DFT results

With HSE06, we obtain for Ni2SnI6 (R3m) a calculated least direct gap of 1.65 eV. With HSE06, as a correction to r²SCAN+rVV10, we obtain for a (11-1) slab of LaBiO4 (P2/c) (remark: about 0.3 eV less on a face of like energy) an ionisation energy by HSE06 of 7.83 eV and an electron affinity by HSE06 at the most stable face of 5.25 eV. Calculations on Pd3Pb3Bi4 (I422) with r²SCAN+rVV10 yield a volume of 24.6 Å³/atom. With r²SCAN, we obtain for NiIr2Zn2Ge2 (P4/mmm) a bulk modulus of 172 GPa. Calculations on SmRu2Si2 (P21/m) with r²SCAN yield a density of 8.11 g/cm³ and a states at Fermi level of 0.547 per eV per atom. With r²SCAN+rVV10, we obtain for Cs3HfIBr6 (P4/mbm) a density of 4.55 g/cm³, an energy above competing phases of 34 meV/atom and a cohesive energy of 3.63 eV/atom. With r²SCAN+D4, we obtain for a (0001) slab of 2H-lanthanum dibromide an ionization energy of 4.43 eV. With PBEsol, we obtain for Th3ZrTiN5 (Cm) a volume of 14.1 Å³/atom. Calculations on TlAsF6 (R-3) with G0W0 with spin-orbit coupling yield a calculated band gap of 8.81 eV. With r²SCAN, we obtain for SiB6 (R-3m) an energy of formation of 0.05 eV/atom. As measured, SiB6 (phase not stated) has a formation enthalpy of -117 kJ/mol. Calculations on CaFeVSb2(PO4)6 (R3) with r²SCAN+U (remark: the magnetic order is undecided) yield a net moment of 0.09 μB/atom. With r²SCAN, we obtain for the (10-1) surface of In7HfGe7BO28 (P1) a surface energy of 1.08 J/m2. With r²SCAN, we obtain for Co2Ni2Pt5 (I4/mmm) a calculated band gap of 0.00 eV. With HSE06, we obtain for Ca4SnSiO4 (Pmn21) a calculated least direct gap of 2.03 eV and a calculated band gap with spin-orbit coupling of 1.79 eV. With r²SCAN, we obtain for LiHf4Ta14Re16Bi4 (Cm) an energy of formation of -0.43 eV/atom. With r²SCAN, we obtain for Ba5Sn2O9 (C2) a bulk modulus of 99 GPa. With PBEsol, we obtain for L12 TiCo3 (Pm-3m) an energy of formation of -0.29 eV/atom. Calculations on CaLuScZrS6 (C2) with r²SCAN yield a density of 3.73 g/cm³, an energy above competing phases of -6 meV/atom and a cohesive energy of 5.56 eV/atom. With r²SCAN, we obtain for CrIr3 (P63/mmc) a density of 19.08 g/cm³, an energy above competing phases of 42 meV/atom, a cohesive energy of 6.40 eV/atom and a states at Fermi level of 0.66 per eV per atom. Calculations on Y2TeSe (R-3m) (compare: structure) with BEEF-vdW against the same structure relaxed again yield an energy in BEEF-vdW above the lower structure in its try's report of 40 meV per atom. Calculations on Mo4Pd3 (I4/mmm) (spin polarisation off) with r²SCAN yield a density of 10.98 g/cm³, a cohesive energy of 4.94 eV/atom and a states at Fermi level of 0.727 per eV per atom. Calculations on MnV2Se3 (P63/mmc) with HSE06 yield a calculated band gap of 2.43 eV. Calculations on willemite-type zinc germanate with derived from HSE06, and from the study of doping limits (r²SCAN, against HSE06's band edges) yield a span between the two doping limits of 3.52 eV. Calculations on Li2Cu2Mg2PH4Cl9 (P1) with HSE06 yield a calculated band gap of 4.45 eV. With r²SCAN, we obtain for a (01-18) slab of Ga2Hf5N3 (R-3m) a work function of 3.34 eV. With r²SCAN+rVV10, we obtain for SrNiCu (P-3m1) a density of 5.10 g/cm³, an energy above competing phases of 163 meV/atom, a cohesive energy of 3.53 eV/atom and a states at Fermi level of 0.75 per eV per atom. Calculations on Ba8Ga4HfTiTe2O24 (R-3m) with r²SCAN yield an energy of formation of -2.67 eV/atom. Calculations on the (112) surface of Lu3Ag2Zn2 (I4/mmm) with r²SCAN yield a work function of 3.55 eV. With r²SCAN, we obtain for a (112) slab of Ti2OsIr2Ge2 (I-42d) (remark: may be polar) a surface energy of 2.14 J/m2. With r²SCAN, we obtain for Cr3Si5B (Cmcm) a net moment of 0.00 μB/atom. Calculations on TiRe2 (I4/mmm) with r²SCAN yield a volume of 14.9 Å³/atom. Calculations on Sn on Sb's site in Cs4Sb4TeSe4S3 (P-1) with the study of a defect (r²SCAN+rVV10, against HSE06's band edges, with one trapped carrier's self-interaction removed) yield a dopant's formation energy in mid-gap of 0.45 eV.